Simulation summary

## P1 Pd1 Sr1 (No. 198)
BLYP results
calculated band gap Eg: 0.0 eV

## Co4 Ga3 Sn1 (No. 166)
r2SCAN meta-GGA results
N(E) within ~0.4 eV of EF: 0.412 states/eV per atom
DOS spin polarization near EF: 8.07 %
maximum local spin moment: 0.837 μB

## Ge1 Ru2 Si1 (No. 225)
GGA-PBEsol results
elastic constant C44: 71.15 GPa
Poisson's ratio (Voigt–Reuss–Hill average): 0.325
polycrystalline longitudinal sound velocity: 6.357 km/s
polycrystalline shear wave velocity: 3.237 km/s
elastic Debye temperature θD: 460.2 K

## Sr2RuNbO6 (Fm-3m), Ni substituting for Ru, 1 in 4
PBEsol+DMFT results
highest long-lived on-site d-electron moment in the paramagnetic (PM) phase: 1.757 μB
maximum short-time (τ = 0) d-shell moment: 1.824 μB

## O3 V1 Zn1(0 1 0) (No. 63), 15.2 Å film
r2SCAN+rVV10 results
remark: doubtful: it includes the strain energy of another functional's geometry
surface energy per unit area: 0.9 J m-2

## Mg1 Na6 Sn2(0 1 0) (No. 12), 10.9 Å film
GGA-PBEsol results
work function Φ: 3.3 eV

## Al1 C2 Ru1 Zr4(11-20) (No. 187), 4.9 Å film
HSE06 hybrid DFT results
calculated band gap Eg: 0.0 eV

## Cs2PtH4 (P42/mnm), (100) surface, 15.2 Å film
GGA-PBEsol results
surface energy per unit area: 0.2 J m-2

## Co1 Fe1 Mn1 Pt1 (No. 99)
GGA-PBEsol results
ΔEf: 0.0 eV atom⁻¹

## Al1 As2 Ga2 P1 (No. 22)
GGA-PBEsol results
remark: doubtful: the cell and its end members may not have kept one structure
mixing enthalpy with respect to F222 Ga2AlAs3 and F222 Ga2AlP3: 13.13 meV per atom

## Ca1 Pb2 S1 Sn1 Te3 (No. 6)
HSE06 hybrid DFT results
effective mass of electrons: 0.30 mₑ

## Zr3AlC2 MAX phase (No. 194), Ge_{C} center, 1 in 12
GGA-PBEsol results
N(E) within ~0.4 eV of EF: 0.352 states/eV per atom